crystal  system  method  remark  transition level above valence band of monolayer WSe2 (+1/0) [eV]
an O vacancy near the interface of amorphous Al2O3 on monolayer WSe2  4.3 Å into the amorphous Al2O3 from interface 2, at a site bonded to 3 Al  r²SCAN+rVV10  one site in one model; a metastable level in HSE06; the same calculation in HSE06 missed its lab check  1.19